{"formula": "Pt2IrAg", "sg": "C2/m", "xc": "SevenNet-l3i5 (machine-learned potential)", "atomic volume [Å³ per atom]": 15.9}
{"formula": "W₃SO₁₂", "sg": "P4mm", "case": "under an applied pressure of 4 GPa", "xc": "GGA-PBEsol", "atomic volume [Å³ per atom]": 12.7}